a free-standing (100) film of 6 cation layers cut from polar orthorhombic (Pca21) Hf0.5Zr0.5O2, polar axis c, Hf and Zr in alternate planes, 1×2 cell, bare, doped with 1 La for Hf and 1 interstitial H per 51 Å² cell, dopants in the second cation layer at the face with the lower vacuum level before doping by r2SCAN+rVV10 (remark: this method missed its lab check; includes a move of the H to the surface) => segregation energy E_seg relative to the centre of the film (negative if favourable) -0.958 eV per La